Compound & Case & Theory & Result \\
\hline
Al(CH$_3$)$_2$ adsorbed on Al/Cu-terminated θ-CuAl$_2$(101) & - & rev-vdW-DF2 & shortest Al-Cu distance (adsorbate Al, surface Cu) 2.44 Å; shortest Al-Al bond length at the adsorbate/surface interface 2.92 Å; Al–C bond length in the adsorbate 1.97 Å; C–H bond length in the adsorbate 1.10 Å \\
AlH2(acac) adsorbed on Al/Cu-terminated η2-CuAl(001) (axes b < c < a) & acac: acetylacetonate & rev-vdW-DF2 & shortest Al-Cu distance (adsorbate Al, surface Cu) 2.77 Å; shortest Al-Al bond length at the adsorbate/surface interface 2.80 Å; shortest O-Al distance (adsorbate O, surface Al) 1.81 Å; shortest C-Al distance (adsorbate C, surface Al) 2.17 Å; shortest H-Al distance (adsorbate H, surface Al) 1.66 Å; largest C-C bond length inside the adsorbate 1.52 Å \\